DFT results

crystal & symmetry & case & method & result \\
\hline
orthorhombic AlBN$_{2}$ & Pmn2$_{1}$ & +3% (100) biaxial strain & PET-OMAD-S (machine-learned potential) & volume 8.4 Å³/atom \\
Ta3N5 & Cmcm & +2.25% biaxial strain in the (010) plane, other dimensions held & mTASK & theoretical smallest direct gap 2.163 eV \\
tetragonal Rb$_{2}$Mg$_{2}$AsSb & P4mm & - & N12 & electron effective mass 0.13 m_e \\
tetragonal In$_{4}$Co & I4/mmm & - & HSE12s & theoretical band gap 0.00 eV \\
CsCl-type RuSi & - & - & TM & volume 12.4 Å³/atom \\
trigonal Ga$_{2}$AlP$_{2}$As & P$\bar{3}$m1 & pressure: 1.5 GPa & DFT-PBEsol & volume 16.8 Å³/atom \\
Hg6S5Se & R3m & - & DFT-r2SCAN & density 7.503 g/cm³; mean distance to the nearest neighbour 2.575 Å; lattice constant a 4.220 Å; lattice constant c 62.11 Å; mean distance from the Hg site to its 4 nearest neighbours 2.586 Å \\
orthorhombic HgPbTeSe & Pmm2 & - & DFT-HSE06 & theoretical band gap 0.40 eV \\
SrP & P-6m2 & - & DFT-r2SCAN & theoretical band gap 0.74 eV \\
Sr3In2O5Se & P4/mmm & - & DFT-r2SCAN & formation energy -2.32 eV/atom \\
rhombohedral Zr$_{2}$Ru$_{3}$Si & R$\bar{3}$m & - & N12 & density of states within about 0.2 eV of the Fermi level 1.010 states/eV per atom \\
Ti4MoPd3 & P4/mmm & - & DFT-PBEsol & lowest optical phonon at the zone centre (negative if imaginary) 48.08 cm⁻¹ \\